Calculated properties

crystal & symmetry & case & theory & remark & volume [Å3/atom] \\
\hline
CsAcO$_{2}$ & P6$_{3}$/mmc & - & r²SCAN & - & 22.8 \\
Na4Zr2Se3S3 & Cm & - & PBEsol & - & 23.1 \\
WCuAl & Imma & - & EAM (force field) & - & 14.6 \\
ordered Zn$_{0.5}$Hg$_{0.5}$Se$_{0.5}$Te$_{0.5}$ & P3m1 & (001) in-plane biaxial strain of +1.5% & PBEsol & - & 28.8 \\
Ba$_{2}$TiGeO$_{6}$ & Fm-3m & - & r²SCAN & - & 12.3 \\
Mg$_{5}$CdO$_{6}$ & P-6m2 & - & LDA & - & 11.8 \\
ScCu$_{2}$Zn & Fm-3m & - & optB88-vdW & - & 14.8 \\
MgZn3S4 & P-4m2 & - & r²SCAN & - & 20.3 \\
CCl2F2 & Fdd2 & - & LDA & doubtful: it relaxed to a cell whose proportions differ from the given one's by over 8% & 15.4 \\
Sn$_{2}$HfSiO$_{6}$ & R3 & (0001) in-plane biaxial strain of -3% & rVV10 & - & 15.2 \\
V$_{2}$O & P-3m1 & - & MS-B86bl & - & 10.5 \\
ScAg5 & P4/mmm & - & HSE06 & - & 18.5 \\
Cd$_{4}$Zn$_{2}$SeS$_{3}$Te$_{2}$ & C2 & (001) in-plane biaxial strain of -4.5% & Stillinger-Weber (force field) & - & 25.0 \\
ordered CuIn$_{0.5}$Al$_{0.5}$O$_{2}$ & P2/m & - & r²SCAN & - & 11.8 \\
ordered Ga$_{2}$Te$_{1.5}$Se$_{1.5}$ & P1 & - & HSE06 & - & 29.1 \\
Zn5InTe & P4/mmm & - & HSE06 & - & 20.3 \\
In$_{2}$GaBAs$_{4}$ & Pmm2 & - & r²SCAN & - & 22.9 \\
Ru$_{2}$NiAl$_{3}$ & P-3m1 & - & optB88-vdW & - & 13.1 \\
CrPd$_{4}$Au & Pmmm & - & HISS & - & 15.6 \\
ordered Sn$_{0.5}$Ge$_{0.5}$ & P-6m2 & - & LDA & - & 27.2 \\
Gd$_{3}$ScO & Pm-3m & - & AM05+U & not the ground state & 23.1 \\
ZrPdTe$_{4}$ & P-3m1 & - & r²SCAN & - & 29.3 \\
Sr3CaN4H2 & P1 & - & BEEF-vdW & - & 17.8 \\
LaRhSn$_{3}$ & I4mm & - & HSE06 & - & 24.8 \\
ordered Cd$_{0.6}$Hg$_{0.4}$Te & R3m & - & PBEsol & - & 34.3 \\
ordered Ta$_{5}$Mo$_{0.5}$W$_{0.5}$ & C2/m & (001) in-plane biaxial strain of +1.5% & HSE06 & - & 17.9 \\
NaAlSnTe$_{4}$ & I-4 & - & PET-OMat-S (machine-learned potential) & - & 38.9 \\
Zr4GaZnC2 & P-6m2 & - & AM05 & - & 16.6 \\
Ti$_{3}$Cu$_{4}$Ga$_{2}$ & P-62m & - & HSE12s & - & 14.4 \\
AuCu$_{2}$VSe$_{4}$ & P-42m & - & PBEsol & - & 22.6 \\
GaAl$_{2}$BP$_{4}$ & R3m & (0001) in-plane biaxial strain of +1.2% & GFN1-xTB (tight binding) & - & 19.7 \\
MnCo$_{5}$Ni$_{2}$ & I4/mmm & - & MACE-MPA-0 (machine-learned potential) & - & 11.1 \\